Simulation summary

[LAK on r²SCAN geometries] melt-quenched amorphous InGaZnO₄ (quench rate 270 K/ps), O atom (bonded to 1 In, 1 Ga and 1 Zn at 1.87 to 2.11 Å), quenched structure 5, no defects (remark: such values missed their lab check; a learned potential made the glass): electric quadrupole coupling constant C_Q of the O-17 nucleus = 5.99 MHz